Simulation summary

compound & space group & system & theory & remark & result \\
\hline
BaF$_6$Pt & R$\bar{3}$m & mobile electrons & HSE06 + SOC & - & Seebeck coefficient S at T = 600 K and doping concentration 1e+18 cm⁻³ -830 μV/K; Seebeck coefficient S at T = 600 K and doping concentration 1e+19 cm⁻³ -632 μV/K; Seebeck coefficient S at T = 600 K and doping concentration 1e+20 cm⁻³ -434 μV/K; Seebeck coefficient S at T = 600 K and doping concentration 1e+21 cm⁻³ -243 μV/K \\
Janus SSeSn & - & holes & r²SCAN + SOC & The undoped crystal's own electrons and holes change the coefficient by 10 μV/K or more up to 10¹⁸ per cm³ at 900 K, and the second set's often at heavier doping and lower temperature too. Those values hang on the gap, and on giving electrons and holes the same relaxation time. r2SCAN usually makes a gap too narrow. HSE06 gives these bands a gap of 1.48 eV & Seebeck coefficient S at T = 600 K and doping concentration 1e+18 cm⁻³ 715 μV/K; Seebeck coefficient S at T = 600 K and doping concentration 1e+19 cm⁻³ 518 μV/K; Seebeck coefficient S at T = 600 K and doping concentration 1e+20 cm⁻³ 325 μV/K; Seebeck coefficient S at T = 600 K and doping concentration 1e+21 cm⁻³ 158 μV/K \\
O$_6$P$_2$Sr & P2$_1$/c & holes & HSE06 + SOC & The holes are so heavy that they may hop rather than move in bands, which the calculation assumes & Seebeck coefficient S at T = 600 K and doping concentration 1e+18 cm⁻³ 802 μV/K; Seebeck coefficient S at T = 600 K and doping concentration 1e+19 cm⁻³ 604 μV/K; Seebeck coefficient S at T = 600 K and doping concentration 1e+20 cm⁻³ 405 μV/K; Seebeck coefficient S at T = 600 K and doping concentration 1e+21 cm⁻³ 207 μV/K \\
CsHO$_5$Si$_2$ & Pnma & holes & r²SCAN + SOC & The holes are so heavy that they may hop rather than move in bands, which the calculation assumes & Seebeck coefficient S at T = 600 K and doping concentration 1e+18 cm⁻³ 805 μV/K; Seebeck coefficient S at T = 600 K and doping concentration 1e+19 cm⁻³ 606 μV/K; Seebeck coefficient S at T = 600 K and doping concentration 1e+20 cm⁻³ 408 μV/K; Seebeck coefficient S at T = 600 K and doping concentration 1e+21 cm⁻³ 211 μV/K \\
Br$_2$Hg & P$\bar{3}$m1 & holes & r²SCAN + SOC & - & Seebeck coefficient S at T = 600 K and doping concentration 1e+18 cm⁻³ 787 μV/K; Seebeck coefficient S at T = 600 K and doping concentration 1e+19 cm⁻³ 590 μV/K; Seebeck coefficient S at T = 600 K and doping concentration 1e+20 cm⁻³ 396 μV/K; Seebeck coefficient S at T = 600 K and doping concentration 1e+21 cm⁻³ 223 μV/K \\
β-Mg$_2$O$_7$P$_2$ & - & mobile electrons & r²SCAN + SOC & - & Seebeck coefficient S at T = 600 K and doping concentration 1e+18 cm⁻³ -487 μV/K; Seebeck coefficient S at T = 600 K and doping concentration 1e+19 cm⁻³ -292 μV/K; Seebeck coefficient S at T = 600 K and doping concentration 1e+20 cm⁻³ -119 μV/K \\
PtS$_2$ & R$\bar{3}$m & holes & r²SCAN + SOC & The undoped crystal's own electrons and holes change the coefficient by 10 μV/K or more up to 10¹⁸ per cm³ at 900 K, and the second set's often at heavier doping and lower temperature too. Those values hang on the gap, and on giving electrons and holes the same relaxation time. r2SCAN usually makes a gap too narrow. HSE06 gives these bands a gap of 1.77 eV & Seebeck coefficient S at T = 600 K and doping concentration 1e+18 cm⁻³ 785 μV/K; Seebeck coefficient S at T = 600 K and doping concentration 1e+19 cm⁻³ 587 μV/K; Seebeck coefficient S at T = 600 K and doping concentration 1e+20 cm⁻³ 389 μV/K; Seebeck coefficient S at T = 600 K and doping concentration 1e+21 cm⁻³ 193 μV/K \\
BiTe$_2$ & C2/m & mobile electrons & HSE06 + SOC & - & Seebeck coefficient S at T = 600 K and doping concentration 1e+18 cm⁻³ -64 μV/K; Seebeck coefficient S at T = 600 K and doping concentration 1e+19 cm⁻³ -199 μV/K; Seebeck coefficient S at T = 600 K and doping concentration 1e+20 cm⁻³ -133 μV/K; Seebeck coefficient S at T = 600 K and doping concentration 1e+21 cm⁻³ -44 μV/K \\
ordered Sn$_{0.5}$Ge$_{0.5}$S & Pmc2$_1$ & mobile electrons & HSE06 + SOC & - & Seebeck coefficient S at T = 600 K and doping concentration 1e+18 cm⁻³ -567 μV/K; Seebeck coefficient S at T = 600 K and doping concentration 1e+19 cm⁻³ -370 μV/K; Seebeck coefficient S at T = 600 K and doping concentration 1e+20 cm⁻³ -185 μV/K; Seebeck coefficient S at T = 600 K and doping concentration 1e+21 cm⁻³ -76 μV/K \\
CaF$_8$Mg$_2$Zn & Cmmm & holes & HSE06 + SOC & - & Seebeck coefficient S at T = 600 K and doping concentration 1e+18 cm⁻³ 832 μV/K; Seebeck coefficient S at T = 600 K and doping concentration 1e+19 cm⁻³ 633 μV/K; Seebeck coefficient S at T = 600 K and doping concentration 1e+20 cm⁻³ 434 μV/K; Seebeck coefficient S at T = 600 K and doping concentration 1e+21 cm⁻³ 235 μV/K \\
LaSnZn & P6$_3$/mmc & mobile electrons & r²SCAN + SOC & The undoped crystal's own electrons and holes change the coefficient by 10 μV/K or more up to 10²¹ per cm³ at 300 K, up to 10²¹ at 600 K and up to 10²¹ at 900 K, and the second set's often at heavier doping and lower temperature too. Those values hang on the overlap, and on giving electrons and holes the same relaxation time. r2SCAN can close a real gap. HSE06 gives these bands no gap & Seebeck coefficient S at T = 600 K and doping concentration 1e+18 cm⁻³ -38 μV/K; Seebeck coefficient S at T = 600 K and doping concentration 1e+19 cm⁻³ -38 μV/K; Seebeck coefficient S at T = 600 K and doping concentration 1e+20 cm⁻³ -39 μV/K; Seebeck coefficient S at T = 600 K and doping concentration 1e+21 cm⁻³ -32 μV/K \\
Ba2CdAs2 & Cmc21 & electrons & HSE06 + SOC & - & Seebeck coefficient S at T = 600 K and doping concentration 1e+18 cm⁻³ -367 μV/K; Seebeck coefficient S at T = 600 K and doping concentration 1e+19 cm⁻³ -184 μV/K; Seebeck coefficient S at T = 600 K and doping concentration 1e+20 cm⁻³ -77 μV/K \\
Ge$_3$SeTe$_2$ & Pmmn & holes & HSE06 + SOC & - & Seebeck coefficient S at T = 600 K and doping concentration 1e+18 cm⁻³ 413 μV/K; Seebeck coefficient S at T = 600 K and doping concentration 1e+19 cm⁻³ 296 μV/K; Seebeck coefficient S at T = 600 K and doping concentration 1e+20 cm⁻³ 147 μV/K; Seebeck coefficient S at T = 600 K and doping concentration 1e+21 cm⁻³ 67 μV/K \\
B$_6$O$_{13}$Zn$_4$ & I$\bar{4}$3m & mobile electrons & HSE06 + SOC & - & Seebeck coefficient S at T = 600 K and doping concentration 1e+18 cm⁻³ -528 μV/K; Seebeck coefficient S at T = 600 K and doping concentration 1e+19 cm⁻³ -332 μV/K; Seebeck coefficient S at T = 600 K and doping concentration 1e+20 cm⁻³ -151 μV/K; Seebeck coefficient S at T = 600 K and doping concentration 1e+21 cm⁻³ -40 μV/K \\
Ba(C$_2$H$_2$O$_4$)(C$_2$O$_4$)·2H$_2$O & C2/c & holes & HSE06 + SOC & The holes are so heavy that they may hop rather than move in bands, which the calculation assumes & Seebeck coefficient S at T = 600 K and doping concentration 1e+18 cm⁻³ 789 μV/K; Seebeck coefficient S at T = 600 K and doping concentration 1e+19 cm⁻³ 591 μV/K; Seebeck coefficient S at T = 600 K and doping concentration 1e+20 cm⁻³ 392 μV/K; Seebeck coefficient S at T = 600 K and doping concentration 1e+21 cm⁻³ 187 μV/K \\
AlF$_6$K$_3$ & Fm$\bar{3}$m & holes & HSE06 + SOC & The holes are so heavy that they may hop rather than move in bands, which the calculation assumes & Seebeck coefficient S at T = 600 K and doping concentration 1e+18 cm⁻³ 892 μV/K; Seebeck coefficient S at T = 600 K and doping concentration 1e+19 cm⁻³ 694 μV/K; Seebeck coefficient S at T = 600 K and doping concentration 1e+20 cm⁻³ 496 μV/K; Seebeck coefficient S at T = 600 K and doping concentration 1e+21 cm⁻³ 296 μV/K \\
BaO$_2$Zn & Cmcm & mobile electrons & r²SCAN + SOC & - & Seebeck coefficient S at T = 600 K and doping concentration 1e+18 cm⁻³ -453 μV/K; Seebeck coefficient S at T = 600 K and doping concentration 1e+19 cm⁻³ -259 μV/K; Seebeck coefficient S at T = 600 K and doping concentration 1e+20 cm⁻³ -98 μV/K \\
Bi$_2$Ge$_2$Se$_5$ & P$\bar{3}$m1 & mobile electrons & HSE06 + SOC & - & Seebeck coefficient S at T = 600 K and doping concentration 1e+18 cm⁻³ -239 μV/K; Seebeck coefficient S at T = 600 K and doping concentration 1e+19 cm⁻³ -248 μV/K; Seebeck coefficient S at T = 600 K and doping concentration 1e+20 cm⁻³ -115 μV/K \\
Cl$_8$Hg$_2$PdRb$_2$ & C2/m & holes & r²SCAN + SOC & The holes are so heavy that they may hop rather than move in bands, which the calculation assumes & Seebeck coefficient S at T = 600 K and doping concentration 1e+18 cm⁻³ 740 μV/K; Seebeck coefficient S at T = 600 K and doping concentration 1e+19 cm⁻³ 542 μV/K; Seebeck coefficient S at T = 600 K and doping concentration 1e+20 cm⁻³ 342 μV/K; Seebeck coefficient S at T = 600 K and doping concentration 1e+21 cm⁻³ 134 μV/K \\
MoO$_3$ & Pc & holes & HSE06 + SOC & - & Seebeck coefficient S at T = 600 K and doping concentration 1e+18 cm⁻³ 824 μV/K; Seebeck coefficient S at T = 600 K and doping concentration 1e+19 cm⁻³ 626 μV/K; Seebeck coefficient S at T = 600 K and doping concentration 1e+20 cm⁻³ 429 μV/K; Seebeck coefficient S at T = 600 K and doping concentration 1e+21 cm⁻³ 245 μV/K \\
NaO$_6$ScSi$_2$ pyroxene & - & holes & HSE06 + SOC & - & Seebeck coefficient S at T = 600 K and doping concentration 1e+18 cm⁻³ 724 μV/K; Seebeck coefficient S at T = 600 K and doping concentration 1e+19 cm⁻³ 526 μV/K; Seebeck coefficient S at T = 600 K and doping concentration 1e+20 cm⁻³ 332 μV/K; Seebeck coefficient S at T = 600 K and doping concentration 1e+21 cm⁻³ 164 μV/K \\
BeSnAsP & Cc & electrons & HSE06 + SOC & - & Seebeck coefficient S at T = 600 K and doping concentration 1e+18 cm⁻³ -555 μV/K; Seebeck coefficient S at T = 600 K and doping concentration 1e+19 cm⁻³ -358 μV/K; Seebeck coefficient S at T = 600 K and doping concentration 1e+20 cm⁻³ -177 μV/K; Seebeck coefficient S at T = 600 K and doping concentration 1e+21 cm⁻³ -86 μV/K \\
C8H8Cl2N4Zn & Ccce & electrons & r²SCAN + SOC & - & Seebeck coefficient S at T = 600 K and doping concentration 1e+18 cm⁻³ -732 μV/K; Seebeck coefficient S at T = 600 K and doping concentration 1e+19 cm⁻³ -534 μV/K; Seebeck coefficient S at T = 600 K and doping concentration 1e+20 cm⁻³ -336 μV/K; Seebeck coefficient S at T = 600 K and doping concentration 1e+21 cm⁻³ -141 μV/K \\
AuKSe & Cmcm & mobile electrons & HSE06 + SOC & - & Seebeck coefficient S at T = 600 K and doping concentration 1e+18 cm⁻³ -538 μV/K; Seebeck coefficient S at T = 600 K and doping concentration 1e+19 cm⁻³ -341 μV/K; Seebeck coefficient S at T = 600 K and doping concentration 1e+20 cm⁻³ -160 μV/K; Seebeck coefficient S at T = 600 K and doping concentration 1e+21 cm⁻³ -71 μV/K \\
tetradymite Bi$_2$STe$_2$ & - & mobile electrons & HSE06 + SOC & - & Seebeck coefficient S at T = 600 K and doping concentration 1e+18 cm⁻³ -135 μV/K; Seebeck coefficient S at T = 600 K and doping concentration 1e+19 cm⁻³ -173 μV/K; Seebeck coefficient S at T = 600 K and doping concentration 1e+20 cm⁻³ -72 μV/K \\
YPd2Bi & Fm-3m & holes & r²SCAN + SOC & The undoped crystal's own electrons and holes change the coefficient by 10 μV/K or more up to 10²¹ per cm³ at 300 K, up to 10²¹ at 600 K and up to 10²¹ at 900 K, and the second set's often at heavier doping and lower temperature too. Those values hang on the overlap, and on giving electrons and holes the same relaxation time. HSE06 gives these bands no gap & Seebeck coefficient S at T = 600 K and doping concentration 1e+18 cm⁻³ 5 μV/K; Seebeck coefficient S at T = 600 K and doping concentration 1e+19 cm⁻³ 5 μV/K; Seebeck coefficient S at T = 600 K and doping concentration 1e+20 cm⁻³ 6 μV/K; Seebeck coefficient S at T = 600 K and doping concentration 1e+21 cm⁻³ 19 μV/K \\
ordered Ba$_{1.5}$Sr$_{0.5}$NF & Cm & mobile electrons & r²SCAN + SOC & - & Seebeck coefficient S at T = 600 K and doping concentration 1e+18 cm⁻³ -622 μV/K; Seebeck coefficient S at T = 600 K and doping concentration 1e+19 cm⁻³ -424 μV/K; Seebeck coefficient S at T = 600 K and doping concentration 1e+20 cm⁻³ -233 μV/K; Seebeck coefficient S at T = 600 K and doping concentration 1e+21 cm⁻³ -76 μV/K \\
Ga$_3$Ge$_2$O$_{14}$SbSr$_3$ & P321 & mobile electrons & HSE06 + SOC & - & Seebeck coefficient S at T = 600 K and doping concentration 1e+18 cm⁻³ -462 μV/K; Seebeck coefficient S at T = 600 K and doping concentration 1e+19 cm⁻³ -267 μV/K; Seebeck coefficient S at T = 600 K and doping concentration 1e+20 cm⁻³ -103 μV/K \\
ordered In$_{0.75}$Al$_{0.25}$N & Cm & mobile electrons & r²SCAN + SOC & The undoped crystal's own electrons and holes change the coefficient by 10 μV/K or more up to 10¹⁸ per cm³ at 900 K, and the second set's often at heavier doping and lower temperature too. Those values hang on the gap, and on giving electrons and holes the same relaxation time. r2SCAN usually makes a gap too narrow. HSE06 gives these bands a gap of 1.42 eV & Seebeck coefficient S at T = 600 K and doping concentration 1e+18 cm⁻³ -307 μV/K; Seebeck coefficient S at T = 600 K and doping concentration 1e+19 cm⁻³ -136 μV/K; Seebeck coefficient S at T = 600 K and doping concentration 1e+20 cm⁻³ -45 μV/K \\
NaBC6H3F5 & P21 & holes & HSE06 + SOC & - & Seebeck coefficient S at T = 600 K and doping concentration 1e+18 cm⁻³ 788 μV/K; Seebeck coefficient S at T = 600 K and doping concentration 1e+19 cm⁻³ 590 μV/K; Seebeck coefficient S at T = 600 K and doping concentration 1e+20 cm⁻³ 392 μV/K; Seebeck coefficient S at T = 600 K and doping concentration 1e+21 cm⁻³ 194 μV/K \\
ScVO4 & Cmcm & electrons & HSE06 + SOC & - & Seebeck coefficient S at T = 600 K and doping concentration 1e+18 cm⁻³ -621 μV/K; Seebeck coefficient S at T = 600 K and doping concentration 1e+19 cm⁻³ -424 μV/K; Seebeck coefficient S at T = 600 K and doping concentration 1e+20 cm⁻³ -235 μV/K; Seebeck coefficient S at T = 600 K and doping concentration 1e+21 cm⁻³ -100 μV/K \\
Al$_2$Sb$_2$Sr & R$\bar{3}$m & mobile electrons & r²SCAN + SOC & The undoped crystal's own electrons and holes change the coefficient by 10 μV/K or more up to 10¹⁹ per cm³ at 300 K, up to 10¹⁹ at 600 K and up to 10²⁰ at 900 K, and the second set's often at heavier doping and lower temperature too. Those values hang on the gap, and on giving electrons and holes the same relaxation time. r2SCAN usually makes a gap too narrow. HSE06 gives these bands a gap of 0.29 eV & Seebeck coefficient S at T = 600 K and doping concentration 1e+18 cm⁻³ -58 μV/K; Seebeck coefficient S at T = 600 K and doping concentration 1e+19 cm⁻³ -172 μV/K; Seebeck coefficient S at T = 600 K and doping concentration 1e+20 cm⁻³ -199 μV/K; Seebeck coefficient S at T = 600 K and doping concentration 1e+21 cm⁻³ -60 μV/K \\